tungsten sulfide selenide (WSeS) (P-6m2), missing S atom, at the allowed chemical potentials that minimize its formation energy; r2SCAN+rVV10 with HSE06 band edges; energy of defect formation with the Fermi level at the gap centre: 2.28 eV
Ba2LaSbO6 (R-3), N on O's site, in the growth that favours it most; r2SCAN with HSE06 band edges; energy of defect formation with the Fermi level at the gap centre: 2.34 eV